Simulation summary

a-In–Ga–Zn–O with cation ratio In:Ga:Zn = 1:3:6, O atom (bonded to 1 Ga and 3 Zn; 3.45 Å from the defect) at an O vacancy (charge 0; the missing O was bonded to 4 Zn; nearest metals Zn at 1.6 Å, Zn at 1.8 Å, Zn at 1.8 Å, Zn at 2.9 Å and Zn at 3.1 Å) | HSE06 on r2SCAN geometries (remark: such values missed their lab check; a learned potential made the glass) | ¹⁷O QCC (C_Q): 3.24 MHz
hydroxylated m-HfO2(-111) surface with 2.3 nm⁻² terminal and 2.3 nm⁻² bridging OH, reaction O-H* + O-SiH(NMe2)2* → (O)2SiH(NMe2)* + HNMe2 (later ligand exchange; following O-H* + SiH(NMe2)3 → O-SiH(NMe2)2* + HNMe2; the grafted Si is bonded to one O of the surface), A_cell = 1.31 nm² | r2SCAN+rVV10 (remark: other bonds change too; charges from the smooth valence density) | QTAIM charge on the reacting Hf atom at the transition state: 2.62 e | QTAIM charge on the reacting H atom at the transition state: 0.57 e | QTAIM charge on the reacting Si atom at the transition state: 3.06 e | QTAIM charge on the reacting N atom at the transition state: -1.45 e
beta-Si3N4 (P63/m), Sr on Si's site, charge -2, Sr relaxed off the site, like an interstitial beside a vacancy, no free-carrier scattering, 1e20 defects/cm³ | r2SCAN + T-matrix and Boltzmann transport (remark: this method missed its lab check on dopants that give free carriers; this method makes the pure crystal's conductivity far too high) | mean rate of pure mass-difference scattering of phonons by defects at 2 THz: 0.69 ns⁻¹ | mean rate of pure mass-difference scattering of phonons by defects at 3 THz: 5.9 ns⁻¹ | mean rate of pure mass-difference scattering of phonons by defects at 4 THz: 20 ns⁻¹ | mean rate of pure mass-difference scattering of phonons by defects at 6 THz: 140 ns⁻¹ | mean rate of pure mass-difference scattering of phonons by defects at 8 THz: 88 ns⁻¹ | mean rate of pure mass-difference scattering of phonons by defects at 12 THz: 58 ns⁻¹
theta-Al2O3 (C2/m), (Mg(Al)–Mg(Al)) defect complex, charge 0, spin 1, on the Al site with 6 O at a mean 1.93 Å and the Al site with 6 O at a mean 1.93 Å, about Ci symmetry, nucleus: O with 3 Al at 1.77 to 1.88 Å, 2.61 Å from the atom with the most spin, mean of 2 alike | HSE06 hybrid DFT | ¹⁷O Fermi contact term: -5.66 MHz | ¹⁷O anisotropic hfi parameter (A∥ − a)/2: -5.01 MHz | ¹⁷O NQCC: 3.81 MHz | electric field gradient asymmetry parameter: 0.37 | Voronoi spin population of the atom: 0.055 electrons | l = 0 projected spin population in the atom's PAW sphere: 0.002 electrons
cassiterite (O2Sn), Os(Sn) defect, total magnetic moment 0 μB for q = +2 and 1 μB for q = +1, metastable configuration at q = +1 | HSE06 hybrid DFT (remark: a lower electronic state was found; such energies were too low in their lab check) | Eem^vert (e⁻ capture, initial q = +2): 0.92 eV | E_abs for electron photoemission to the conduction band from q = +1 (vertical): 2.47 eV | vertical transition energy for radiative hole capture, initial charge state +1: 0.39 eV | vertical photoionisation energy for hole release from charge state +2: 1.95 eV
Si0.5Ge0.5(100)-(2×1), with one F on each dimer atom, etch step F2(g) → F (on a further Ge and a further Si) + F (on the site's own Si), with the surface's Ge-Si parted (the first reaction of F2 near the Si-Ge dimer bond of (*Ge)2(*GeF)SiF), near the site: one Ge atom starts bonded to F at 1.74, Si at 2.40, Si at 2.41, Si at 2.46 Å, 1.22 nm² cell | r2SCAN+rVV10 (remark: one random arrangement of the alloy) | ZPE correction to the adsorption energy before reaction: 0.03 eV | ZPE correction to the reaction energy (separated reactants → product): 0.05 eV
eighth intermediate in the aqueous cleavage of the Si-N bond of SiF2-NH in the ring SiF2NH(SiH2NH)3 (a cluster model of silicon nitride) by water (helped by H3PO4), 3 further explicit waters, etchant at 1 mol/L, associative path; at this point: adduct | B3LYP-D4/C-PCM | d(Si–N) for the bond to the leaving group: 1.862 Å | d(Si–O) of the new bond: 1.681 Å | ∠(new bond, bond to LG): 112 °
a-InGaO (In:Ga = 3:1), O atom (bonded to 4 In; 3.00 Å from the defect) at an O vacancy (charge 0; the missing O was bonded to 4 In; nearest metals In at 1.7 Å, In at 2.3 Å, In at 2.6 Å, In at 2.7 Å and Ga at 2.9 Å) | r2SCAN meta-GGA (remark: not checked against measurements; a learned potential made the glass; it may ionize in a larger cell; with the core hole its sign may differ) | initial-state ΔBE(O 1s) vs. the O mean in the defect-free film: -0.10 eV | change in the atom's initial-state O 1s binding energy on introducing the defect: -0.23 eV
gas–solid reaction PtF6(g) + 3 (CH3)3CNH2(g) → Pt(s) + 3 CH3C(CH2)NH2(g) + 3/2 C2H4(g) + 6 HF(g), written per PtF6 molecule | CCSD(T) with measured sublimation enthalpies | enthalpy change of the reaction at 298 K: -6.37 eV
a-InZnO (In:Zn = 1:1), O atom (bonded to 4 In at 2.12 to 2.22 Å), defect-free quenched configuration #6 | LAK on r2SCAN geometries (remark: such values missed their lab check; a learned potential made the glass) | ¹⁷O QCC (C_Q): -1.77 MHz
PF3 adsorbed on Si-terminated MnP-type RhSi(011) (axes b < a < c) precovered with 12.6 Si per nm², 1.58 nm² cell | rev-vdW-DF2 (remark: this method missed its lab check on clean surfaces; the search may have missed a lower arrangement of the layer) | E_ads (negative if bound): -0.38 eV | change in adsorption energy relative to the clean surface (positive = weaker binding): 0.79 eV
GaAlAs2 (P-4m2) at a substitutional C doping level of 1.4×10²¹/cm³ (6.25% of As positions), ordered alloy supercell, periodic charge-neutral doping, pristine r2SCAN lattice constants, SOC not included | LAK on r2SCAN geometries (remark: not checked against measurements) | change in energy on doping of the lowest level arising from the conduction band edge splitting: -0.069 eV | spectral weight of the lowest CBM-derived level: 47 % | E(2nd-lowest split CBM level, doped) − E_CBM(undoped): 0.104 eV | unfolding weight of the second CBM sublevel in order of increasing energy: 49 %
MoN (Pnma), P(i) defect, most stable configuration, P on the site of a displaced N atom, 6 Mo and 7 N neighboring P, host N left off lattice positions, relative to P2 gas | r2SCAN meta-GGA (remark: not checked against measurements; the defect's cell may have distorted, which slightly raises its energy; the small cell strains the interstitial, raising its energy) | dissolution energy neglecting zero-point vibrations: 3.60 eV | ZPE-corrected solution energy: 3.66 eV
BP (F-43m) with 6.25% of the B atoms replaced by C (2.7×10²¹ cm⁻³), periodic dopants in the neutral charge state, lattice vectors of the r2SCAN-relaxed undoped host, spin-orbit effects omitted | HSE06 on r2SCAN geometries (remark: not checked against measurements) | band velocity at EF normalised to the undoped value after correction for band folding by the dopant array: 1 | Bloch character of the unfolded band at the Fermi energy: 81 % | C character of the band at the Fermi surface: 7.3 % | projected weight of the undoped band on the atom to be replaced, at the Fermi surface: 2.4 %
aqueous-phase Si–N bond scission in the SiCN cluster model Si(CH3)3-NHSiH3 by HO2⁻ without O–O cleavage in the anion, extra explicit H2O: 3, etchant: 1 mol/L, pathway: direct, no adduct | r2SCAN-D4/SMD//B3LYP-D4 (remark: this method missed its lab check; the change with temperature is unreliable; ωB97M-V's Si-N barriers are far below those from measured etch rates) | log10 of the Eyring rate constant per bond (s⁻¹) at 80 °C and 1 M etchant: 0.3
MgO, (Ti(Mg)–V(O)) defect complex, most favourable atomic arrangement for each defect charge | r2SCAN meta-GGA (remark: not checked against measurements) | donor level (+/0) above Ev: 3.84 eV | pressure coefficient of ε(+1/0) − EV: 5 meV/GPa | pressure coefficient of the (+1/0) transition level relative to the conduction band, as depth below the CBM: 56 meV/GPa
the reaction Al(CH3)ClI* → Al(CH3)Cl* + I* on Al/Cu-terminated η2-CuAl(001) (axes b < c < a) | r2SCAN+rVV10//rev-vdW-DF2 (remark: the same calculation in rev-vdW-DF2 missed its lab check) | Ea from the adsorbed reactant: 0.54 eV | ETS − E(gas-phase reactant): -1.76 eV
gas-phase dissociation Zr(OMe)4(OMe2) → Zr(OMe)4 + Me2O | PBE0-D3(BJ)//ωB97X-D3(BJ) (remark: not checked against measurements) | BDE at 0 K: 0.37 eV
Bi_1 on Nb(110) | transition-state theory on PBEsol with r2SCAN+rVV10's prefactor (remark: the same calculation in r2SCAN+rVV10 missed its lab check on barriers) | single-path hopping rate in the most favourable direction at 25 °C: 3.3e+06 s⁻¹ | single-path hopping rate in the most favourable direction at 100 °C: 4.3e+07 s⁻¹ | single-path hopping rate in the most favourable direction at 250 °C: 8e+08 s⁻¹ | single-path hopping rate in the most favourable direction at 400 °C: 4e+09 s⁻¹
As migration along the Σ5 (310)[001] symmetric tilt grain boundary in fcc Rh | RPBE (remark: the same calculation in r2SCAN missed its lab check) | segregation energy from the Rh lattice interior, most stable bulk site as reference (negative = stable segregation): -0.96 eV
hexagonal BN, (Be(B)–Be(B)) defect complex, at the measured lattice, charge 0, spin 1, about C1 symmetry, nucleus: B with 3 N at 1.44 to 1.46 Å, 3.97 Å from the atom with the most spin | PBEsol on HSE06 geometries | ¹¹B Fermi contact term A_iso: -5.98 MHz | b(¹¹B) (A∥ = a + 2b): 1.17 MHz | boron-11 quadrupole coupling constant (QCC): 3.47 MHz | Voronoi spin population of the atom: 0.002 electrons
bare (10-10)-oriented AlN surface, ordered monolayer of C6H6O (R-OH → RO* + H*, R = phenyl, H* on a surface anion), grafting density 3.24 molecules/nm², 1 per simulation cell | optB88-vdW on rev-vdW-DF2 geometries (remark: this kind of calculation missed its lab check; such changes were mostly too negative) | ΔΦ (vacuum level shift, no band bending): -0.85 eV
(000-1) face of 4H-SiC with a monolayer of H, one on each top C atom, etch step (*Si)3CH + O(g) → (*Si)3C• + OH(g) (O• taking H), 0.98 nm² slab cell | r2SCAN+rVV10 (remark: not checked against measurements; on the hexagonally stacked one of this polytype's two terraces; the gas has taken charge in one state, which semilocal DFT tends to put too low) | adsorption energy before reaction (negative if bound): -0.38 eV
reaction MoCp2Cl2* + B* → MoCp2Cl* + BCl* on Mo(110) | harmonic transition-state theory on r2SCAN+rVV10//rev-vdW-DF2 (remark: the same calculation in rev-vdW-DF2 missed its lab check on barriers; an adsorbate's ring lies on the surface, and has nearly left its metal; the barrier may be far too high, as the path may not begin at the reactant's lowest pose) | log10 of the reverse rate constant in s⁻¹ at 300 °C, per site at unit coverages: -24.8